Compound; Symmetry; Case; Method; Remark; Result
TaRu3Si2; No. 123; -; TPSS; -; density of states within about 0.2 eV of the Fermi energy 0.543 states/eV per atom
CdHg2Mn2O5; No. 160; with the lattice vectors of CdHg2Zn2O5; PBEsol; -; "density of states within about 0.2 eV of the Fermi energy 0.299 states/eV per atom; spin polarization near the Fermi level 61.16 %; maximum local spin moment 4.014 Bohr magnetons"
thallium hexafluoroarsenate (TlAsF6); No. 166; with the lattice vectors of TlSbF6; r2SCAN; -; "⟨d_NN⟩ 1.910 Å; mean As-site bond distance (CN = 6) 1.744 Å"
ZrTiPd; No. 107; -; PBEsol; -; lowest optical phonon frequency at Γ (imaginary shown as negative) 132.2 cm⁻¹
Mg6HfZr2In3; No. 12; -; HSE06; -; V/N 21.3 A^3/atom
Ag3SO4F; No. 215; -; HISS; -; electron effective mass 0.48 m_e
Ga4NAs2Sb; No. 121; -; r2SCAN; -; V/N 20.4 A^3/atom
NaLiZnSnSe4; No. 7; -; r2SCAN; -; ΔH_f -0.91 eV atom⁻¹
Sn5GeSi3C; Cm; at 1 GPa; HSE06; -; V/N 24.4 A^3/atom
1T-tin(IV) sulfide; -; applied [1-100]–[0001] shear of +2.25%; rev-vdW-DF2; -; "strain energy per atom 0.355 meV/atom; shear stress component 0.222 GPa"
W2Nb; No. 63; -; PBEsol; without LO-TO splitting; highest Γ-point phonon frequency 261 cm⁻¹
KGaGeS4; No. 82; -; HISS; -; calculated energy band gap 4.65 eV
InGa2NAs2; No. 8; -; PBEsol; -; ΔH_f -0.15 eV atom⁻¹
Y2O2S; C2/c; on the lattice of Bi2O2S; HSE06; -; calculated minimum direct energy gap 3.214 eV
BaPdCuGa; No. 160; (0001)-plane biaxial strain: -3%; PBEsol; -; lowest optical phonon frequency at Γ (imaginary shown as negative) 54.30 cm⁻¹
LaPbSbO6; P312; -; G0W0+BSE; doubtful; "ground-state direct-exciton binding energy 0.517 eV; n at 589 nm including e–h interaction 1.996"
MgZn2SeTe2; No. 156; -; PBEsol; -; bulk elastic modulus 48 GPa
Y2W2O9; No. 2; -; PBEsol; -; V/N 12.1 A^3/atom
TaTiN2; No. 36; with the lattice vectors of TaWN2; r2SCAN; -; room-temperature resistivity 44.2 μΩ·cm
NbRu2RhAl2; No. 99; -; PET-OMat-S (machine-learned potential); -; V/N 14.5 A^3/atom
KAuSe2; P4/mbm; -; PBEsol; doubtful; "average high-frequency dielectric constant 8.236; orientationally averaged refractive index in the long-wavelength limit 2.870"
ordered Mg0.5Hg0.5O; No. 166; at a pressure of 4 GPa; AM05; -; V/N 12.9 A^3/atom
Pt6ZnSb; No. 225; -; SG4; -; lowest optical phonon frequency at Γ (imaginary shown as negative) -29.39 cm⁻¹
AgInCl4; No. 82; at a pressure of 3 GPa; r2SCAN; without LO-TO splitting; highest Γ-point phonon frequency 326 cm⁻¹